At the DFT-PBEsol level, Cd3Zn3SeTe5 (P3m1) (+3% uniaxial strain along [0001], other dimensions held) shows an energy relative to the unstrained structure of 7.256 meV per atom and a uniaxial stress σ (positive in tension) of 2.530 GPa.